Simulation summary

## the aqueous oxidation of the Si-Si bond of Si(OH)3-SiH3 (a cluster model of silicon) by H2O2 with HF, 3 further explicit waters, etchant at 1 mol/L, its parts already together, an alternative to the lowest path found, multistep oxidation
ωB97M-V/C-PCM//B3LYP-D4 results
remark: this method missed its lab check
effective activation Gibbs energy at 25 °C (maximum rise above the lowest preceding minimum, reactants included): 104.1 kJ/mol

## H<sub>3</sub>PO<sub>4</sub>-mediated In–N bond scission in the InN model cluster In(OH)<sub>2</sub>(H<sub>2</sub>O)-NHIn(OH)<sub>2</sub>(H<sub>2</sub>O) in water, 3 further explicit waters, etchant at 1 mol/L, a path on which the metal first binds the new group
LC-ωPBE-D3(BJ)/SMD//B3LYP-D4 results
remark: this method missed its lab check; the metal has fewer neighbors than in many solids, so may react far more easily than its film; the metal may hold too few waters; ωB97M-V's barriers on metals are below measured ones; forms with a further bridge, which can be much lower, were left out
effective activation Gibbs energy at 25 °C (maximum rise above the lowest preceding minimum, reactants included): 82.0 kJ/mol
log10 of the Eyring rate constant per bond (s⁻¹) at 25 °C and 1 M etchant: -1.6

## aqueous cleavage of the Si-H bond of Si(AsH2)(SiH3)(OH)-H (a cluster model of silicon with arsenic) by F⁻, 3 further explicit waters, etchant at 1 mol/L, associative path
r2SCAN-D4/SMD//B3LYP-D4 results
remark: this method missed its lab check
effective activation Gibbs energy at 25 °C (maximum rise above the lowest preceding minimum, reactants included): 73.5 kJ/mol
log10 of the Eyring rate constant per bond (s⁻¹) at 25 °C and 1 M etchant: -0.1

## cleavage of the Si–N bond in the silicon nitride model cluster Si(NH<sub>2</sub>)<sub>3</sub>-N(SiH<sub>3</sub>)<sub>2</sub> by aqueous HF<sub>2</sub>⁻ in the presence of NH<sub>4</sub>⁺, 3 further explicit waters, etchant at 1 mol/L, its parts already together, an alternative to the lowest path found, associative path
r2SCAN-D4/SMD//B3LYP-D4 results
remark: this method missed its lab check; ωB97M-V's Si-N barriers are far below those from measured etch rates
effective activation Gibbs energy at 25 °C (maximum rise above the lowest preceding minimum, reactants included): 106.2 kJ/mol

## aqueous cleavage of the Ga-O bond of Ga(OH)2(H2O)-OSn(OH)3 (a cluster model of an oxide of In, Ga, Zn or Sn, such as IGZO or ITO) by HF with H3O⁺, 3 further explicit waters, etchant at 1 mol/L, its parts already together, a path on which the metal first binds the new group
r2SCAN-D4/SMD//B3LYP-D4 results
remark: this method missed its lab check; the metal has fewer neighbors than in many solids, so may react far more easily than its film; the metal may hold too few waters; ωB97M-V's barriers on metals are below measured ones; forms with a further bridge, which can be much lower, were left out
effective activation Gibbs energy at 25 °C (maximum rise above the lowest preceding minimum, reactants included): 29.2 kJ/mol
log10(k<sub>Eyring</sub>/s⁻¹) per bond at 25 °C with 1 mol/L pre-associated etchant: 7.7

## aqueous-phase silicon–nitrogen bond hydrolysis assisted by H3PO4 in silicon nitride modeled as the Si(NH2)3-NHSi(OH)3 cluster, associative attack at 1 molar etchant, with 3 more water molecules included explicitly
PBE0-D3(BJ)/SMD//B3LYP-D4 results
remark: this method missed its lab check; probably overstates the barrier, as another protonated group would leave first; another path, with a much lower barrier, may be taken instead; ωB97M-V's Si-N barriers are far below those from measured etch rates
effective activation Gibbs energy at 25 °C (maximum rise above the lowest preceding minimum, reactants and off-path minima included): 83.9 kJ/mol
log10 of the Eyring rate constant per bond (s⁻¹) at 25 °C and 1 M etchant: -1.9

## aqueous cleavage of the Hf-O bond of Hf(OH)3-OZr(OH)3 (a cluster model of doped or mixed HfO2) by H2O2 (keeping its O-O bond), 3 further explicit waters, etchant at 1 mol/L, an alternative to the lowest path found, a path on which the metal first binds the new group
PBE0-D3(BJ)/SMD//B3LYP-D4 results
remark: this method missed its lab check; the metal has fewer neighbors than in many solids, so may react far more easily than its film; the metal may hold too few waters; ωB97M-V's barriers on metals are below measured ones; forms with a further bridge, which can be much lower, were left out
effective activation Gibbs energy at 25 °C (maximum rise above the lowest preceding minimum, reactants included): 66.3 kJ/mol

## aqueous cleavage of the Si-Cl bond of Si(SiH3)3-Cl (a cluster model of silicon after a halogen's etch) by HO2⁻ (keeping its O-O bond), 3 further explicit waters, etchant at 1 mol/L, an alternative to the lowest path found, associative path
LC-ωPBE-D3(BJ)/SMD//B3LYP-D4 results
remark: this method missed its lab check; rough, as a constrained structure stands in for a saddle
effective activation Gibbs energy at 25 °C (maximum rise above the lowest preceding minimum, reactants included): 40.5 kJ/mol

## the aqueous cleavage of the In-As bond of In(OH)2(H2O)-AsH2 (a cluster model of InAs) by OH⁻, 3 further explicit waters, etchant at 1 mol/L, hydrolysis
PBE0-D3(BJ)/SMD//B3LYP-D4 results
remark: this method missed its lab check; the metal has fewer neighbors than in many solids, so may react far more easily than its film; the metal may hold too few waters; ωB97M-V's barriers on metals are below measured ones
effective activation Gibbs energy at 25 °C (maximum rise above the lowest preceding minimum, reactants included): 115.8 kJ/mol
log10 of the Eyring rate constant per bond (s⁻¹) at 25 °C and 1 M etchant: -7.5

## aqueous cleavage of the Hf-O bond of Hf(OH)3-OTi(OH)3 (a cluster model of doped or mixed HfO2) by H2O2 (keeping its O-O bond), 3 further explicit waters, etchant at 1 mol/L, a path on which the metal first binds the new group
ωB97M-V/C-PCM//B3LYP-D4 results
remark: this method missed its lab check; the metal has fewer neighbors than in many solids, so may react far more easily than its film; the metal may hold too few waters; ωB97M-V's barriers on metals are below measured ones; forms with a further bridge, which can be much lower, were left out
effective activation Gibbs energy at 25 °C (maximum rise above the lowest preceding minimum, reactants and off-path minima included): 97.4 kJ/mol
log10 of the Eyring rate constant per bond (s⁻¹) at 25 °C and 1 M etchant: -4.3

## Si–C bond cleavage by aqueous HF<sub>2</sub>⁻ in the low-k organosilicate cluster model SiF<sub>3</sub>-CH<sub>3</sub>, 1 further explicit water, etchant at 1 mol/L, an alternative to the lowest path found, associative path
DLPNO-CCSD(T)/CBS//B3LYP-D4 plus ωB97M-V/SMD solvation results
remark: this method missed its lab check; with so few waters the separated reactants lie too high, so the etchant seems too reactive
effective activation Gibbs energy at 25 °C (maximum rise above the lowest preceding minimum, reactants included): 137.5 kJ/mol

## the aqueous cleavage of the In-O bond of In(OH)2(H2O)-OSn(OH)3 (a cluster model of an oxide of In, Ga, Zn or Sn, such as IGZO or ITO) by HCl, 3 further explicit waters, etchant at 1 mol/L, its parts already together, a path on which the metal first binds the new group
r2SCAN-D4/SMD//B3LYP-D4 results
remark: this method missed its lab check; the metal has fewer neighbors than in many solids, so may react far more easily than its film; the metal may hold too few waters; ωB97M-V's barriers on metals are below measured ones; forms with a further bridge, which can be much lower, were left out
effective activation Gibbs energy at 25 °C (maximum rise above the lowest preceding minimum, reactants included): 39.1 kJ/mol
log10(k<sub>Eyring</sub>/s⁻¹) per bond at 25 °C with 1 mol/L pre-associated etchant: 6.0

## Si–C bond scission in SiF<sub>3</sub>-CH<sub>3</sub>, a molecular model of low-k organosilicate glass, via acidic hydrolysis with H<sub>3</sub>O⁺ in water, no further explicit waters, etchant at 1 mol/L, direct path with no adduct
ωB97M-V/SMD//B3LYP-D4 results
remark: this method missed its lab check; with so few waters the separated reactants lie too high, so the etchant seems too reactive
effective activation Gibbs energy at 25 °C (maximum rise above the lowest preceding minimum, reactants included): 188.6 kJ/mol
log10 of the Eyring rate constant per bond (s⁻¹) at 25 °C and 1 M etchant: -20.2
base-10 logarithm of the second-order rate constant per bond in L/(mol·s) from the Eyring equation at 25 °C and infinite dilution: -20.2

## aqueous cleavage of the Si-Si bond of SiH2(OH)-SiH2CH3 (a cluster model of carbon-doped silicon) by HF2⁻, 3 further explicit waters, etchant at 1 mol/L, associative path
ωB97M-V/C-PCM//B3LYP-D4 results
remark: this method missed its lab check
effective activation Gibbs energy at 25 °C (maximum rise above the lowest preceding minimum, reactants included): 89.1 kJ/mol
log10 of the Eyring rate constant per bond (s⁻¹) at 25 °C and 1 M etchant: -2.8

## aqueous-phase scission of the germanium–silicon bond in Ge(SiH<sub>3</sub>)(OH)<sub>2</sub>-SiH<sub>3</sub> (a molecular model for SiGe) by the H<sub>2</sub>F<sub>3</sub>⁻ ion, 3 further explicit waters, etchant at 1 mol/L, direct path with no adduct
ωB97M-V/C-PCM//B3LYP-D4 results
remark: this method missed its lab check; ωB97M-V's barriers for Ge and SiGe are far above those from measured etch rates
effective activation Gibbs energy at 25 °C (maximum rise above the lowest preceding minimum, reactants included): 142.5 kJ/mol
log10 of the Eyring rate constant per bond (s⁻¹) at 25 °C and 1 M etchant: -12.2

## the aqueous cleavage of the Si-C bond of Si(OH)3-CH2SiH3 (a cluster model of SiC or SiCO) by OH⁻, 2 further explicit waters, etchant at 1 mol/L, associative path
r2SCAN-D4/SMD//B3LYP-D4 results
remark: this method missed its lab check
effective activation Gibbs energy at 25 °C (maximum rise above the lowest preceding minimum, reactants included): 97.5 kJ/mol
log10 of the Eyring rate constant per bond (s⁻¹) at 25 °C and 1 M etchant: -4.3

## Si-H bond cleavage in SiH<sub>2</sub>(SiH<sub>3</sub>)-H (Si cluster model) by aqueous HF, 3 further explicit waters, etchant at 1 mol/L, direct path with no adduct
DLPNO-CCSD(T)/CBS//B3LYP-D4 plus ωB97M-V/SMD solvation results
remark: this method missed its lab check
effective activation Gibbs energy at 25 °C (maximum rise above the lowest preceding minimum, reactants included): 102.4 kJ/mol
log10 of the Eyring rate constant per bond (s⁻¹) at 25 °C and 1 M etchant: -5.2

## reaction of SiF<sub>3</sub>–OSi(OH)F<sub>2</sub> (model compound for SiO<sub>2</sub>) with HF and the H<sub>3</sub>O⁺ ion that cleaves the Si–O linkage in water, 3 further explicit waters, etchant at 1 mol/L, its parts already together, an alternative to the lowest path found, associative path
ωB97M-V/SMD//B3LYP-D4 results
remark: this method missed its lab check
effective activation Gibbs energy at 25 °C (maximum rise above the lowest preceding minimum, reactants included): 40.4 kJ/mol

## H<sub>3</sub>PO<sub>4</sub>-assisted Si-N hydrolysis step in aqueous etching of SiCN (modeled by the Si(NH<sub>2</sub>)<sub>3</sub>-NHSi(CH<sub>3</sub>)<sub>3</sub> cluster), 3 further explicit waters, etchant at 1 mol/L, an alternative to the lowest path found, associative path
PBE0-D3(BJ)/SMD//B3LYP-D4 results
remark: this method missed its lab check; ωB97M-V's Si-N barriers are far below those from measured etch rates
effective activation Gibbs energy at 25 °C (maximum rise above the lowest preceding minimum, reactants included): 94.2 kJ/mol

## reaction of OH⁻ with GeH(GeH<sub>3</sub>)<sub>2</sub>-H (a germanium cluster model) in water that breaks the Ge–H bond, 6 further explicit waters, etchant at 1 mol/L, an alternative to the lowest path found, direct path with no adduct
LC-ωPBE-D3(BJ)/SMD//B3LYP-D4 results
remark: this method missed its lab check; ωB97M-V's barriers for Ge and SiGe are far above those from measured etch rates
effective activation Gibbs energy at 25 °C (maximum rise above the lowest preceding minimum, reactants included): 132.4 kJ/mol

## rupture of the Si–O linkage of Si(OH)<sub>2</sub>F-OSi(OH)<sub>3</sub> (a molecular model of SiO<sub>2</sub>) on attack by HF together with CH3COOH in water, 3 further explicit waters, etchant at 1 mol/L, its parts already together, an alternative to the lowest path found, associative path
LC-ωPBE-D3(BJ)/SMD//B3LYP-D4 results
remark: this method missed its lab check
effective activation Gibbs energy at 25 °C (maximum rise above the lowest preceding minimum, reactants included): 45.5 kJ/mol

## HF-mediated Si–N bond scission in the SiCN model cluster Si(OH)<sub>3</sub>-NHSi(CH<sub>3</sub>)<sub>3</sub> in water, 3 further explicit waters, etchant at 1 mol/L, associative path
LC-ωPBE-D3(BJ)/SMD//B3LYP-D4 results
remark: this method missed its lab check; ωB97M-V's Si-N barriers are far below those from measured etch rates
effective activation Gibbs energy at 25 °C (maximum rise above the lowest preceding minimum, reactants included): 26.7 kJ/mol
log10 of the Eyring rate constant per bond (s⁻¹) at 25 °C and 1 M etchant: 8.1

## reaction of Si(OSiH<sub>3</sub>)<sub>2</sub>(OH)–OSiH<sub>3</sub> (model compound for SiO<sub>2</sub>) with H<sub>3</sub>PO<sub>4</sub> and the H<sub>3</sub>O⁺ ion that cleaves the Si–O linkage in water, 3 further explicit waters, etchant at 1 mol/L, its parts already together, an alternative to the lowest path found, associative path
PBE0-D3(BJ)/SMD//B3LYP-D4 results
remark: this method missed its lab check
effective activation Gibbs energy at 25 °C (maximum rise above the lowest preceding minimum, reactants included): 69.2 kJ/mol

## H<sub>3</sub>O⁺-mediated Mo–O bond hydrolysis in MoO<sub>2</sub>(OH)–OMoO<sub>2</sub>OH (MoO<sub>3</sub> cluster model) in aqueous solution, 3 further explicit waters, etchant at 1 mol/L, hydrolysis
ωB97M-V/C-PCM//B3LYP-D4 results
remark: this method missed its lab check; rough, as its top isn't a saddle; probably too high, as the hydronium must stay beside the bond; the metal has fewer neighbors than in many solids, so may react far more easily than its film; the metal may hold too few waters; ωB97M-V's barriers on metals are below measured ones; forms with a further bridge, which can be much lower, were left out
effective activation Gibbs energy at 25 °C (maximum rise above the lowest preceding minimum, reactants included): 68.4 kJ/mol
log10 of the Eyring rate constant per bond (s⁻¹) at 25 °C and 1 M etchant: 0.8

## aqueous cleavage of the Si-H bond of Si(SiH3)(PH2)(OH)-H (a cluster model of silicon with phosphorus) by water, 3 further explicit waters, in pure water, associative path
r2SCAN-D4/SMD//B3LYP-D4 results
remark: this method missed its lab check
effective activation Gibbs energy at 25 °C (maximum rise above the lowest preceding minimum, reactants included): 76.4 kJ/mol
base-10 logarithm of the per-bond Eyring rate (s⁻¹) in neat water at 25 °C: -0.6

## Si–Cl cleavage reaction of SiH<sub>3</sub>-Cl with HF<sub>2</sub>⁻ in water, 3 further explicit waters, etchant at 1 mol/L, an alternative to the lowest path found, associative path
LC-ωPBE-D3(BJ)/SMD//B3LYP-D4 results
remark: this method missed its lab check; rough, as a constrained structure stands in for a saddle
effective activation Gibbs energy at 25 °C (maximum rise above the lowest preceding minimum, reactants included): 29.8 kJ/mol

## ethylenediamine-assisted Si–O hydrolysis step in the aqueous etching of SiO<sub>2</sub> (modeled by the SiF<sub>3</sub>-OSi(OH)<sub>3</sub> cluster), 3 further explicit waters, etchant at 1 mol/L, associative path
ωB97M-V/SMD//B3LYP-D4 results
remark: this method missed its lab check
effective activation Gibbs energy at 25 °C (maximum rise above the lowest preceding minimum, reactants included): 38.9 kJ/mol
log10 of the Eyring rate constant per bond (s⁻¹) at 25 °C and 1 M etchant: 6.0

## the aqueous cleavage of the Si-N bond of Si(OH)3-NH2 (a cluster model of silicon nitride) by acid hydrolysis with H3O⁺, 6 further explicit waters, etchant at 1 mol/L, associative path
ωB97M-V/C-PCM//B3LYP-D4 results
remark: this method missed its lab check; ωB97M-V's Si-N barriers are far below those from measured etch rates
effective activation Gibbs energy at 25 °C (maximum rise above the lowest preceding minimum, reactants included): 25.0 kJ/mol
log10 of the Eyring rate constant per bond (s⁻¹) at 25 °C and 1 M etchant: 8.4

## aqueous cleavage of the Al-N bond of [Al(OH)3-NH2]⁻ (a cluster model of AlN in an alkali) by H2O2 (keeping its O-O bond), 3 further explicit waters, etchant at 1 mol/L, a path on which the metal first binds the new group
ωB97M-V/C-PCM//B3LYP-D4 results
remark: this method missed its lab check; the metal has fewer neighbors than in many solids, so may react far more easily than its film; the metal may hold too few waters; ωB97M-V's barriers on metals are below measured ones
effective activation Gibbs energy at 25 °C (maximum rise above the lowest preceding minimum, reactants included): 43.1 kJ/mol
log10 of the Eyring rate constant per bond (s⁻¹) at 25 °C and 1 M etchant: 5.2

## reaction in which HF cleaves the Ge–N bond of Ge(OH)<sub>3</sub>-NHGe(OH)<sub>3</sub>, a model fragment of an oxidised germanium nitride surface, in an aqueous medium, 3 further explicit waters, etchant at 1 mol/L, an alternative to the lowest path found, associative path
ωB97M-V/SMD//B3LYP-D4 results
remark: this method missed its lab check
effective activation Gibbs energy at 25 °C (maximum rise above the lowest preceding minimum, reactants included): 35.6 kJ/mol

## the aqueous oxidation of the Si-Ge bond of SiH2(GeH3)-GeH3 (a cluster model of SiGe) by H2O2 with H3O⁺, 3 further explicit waters, etchant at 1 mol/L, its parts already together, one-step oxidation
r2SCAN-D4/SMD//B3LYP-D4 results
remark: this method missed its lab check; ωB97M-V's barriers for Ge and SiGe are far above those from measured etch rates
effective activation Gibbs energy at 25 °C (maximum rise above the lowest preceding minimum, reactants included): 96.8 kJ/mol
log10(k<sub>Eyring</sub>/s⁻¹) per bond at 25 °C with 1 mol/L pre-associated etchant: -4.2

## reaction of the SiO<sub>2</sub> model cluster Si(OSiH<sub>3</sub>)<sub>2</sub>(OH)-OSiH<sub>3</sub> with HF<sub>2</sub>⁻ and NH<sub>4</sub>⁺ in water that breaks the Si–O bond, 3 further explicit waters, etchant at 1 mol/L, its parts already together, associative path
PBE0-D3(BJ)/SMD//B3LYP-D4 results
remark: this method missed its lab check
effective activation Gibbs energy at 25 °C (maximum rise above the lowest preceding minimum, reactants included): 61.2 kJ/mol
log10(k<sub>Eyring</sub>/s⁻¹) per bond at 25 °C with 1 mol/L pre-associated etchant: 2.1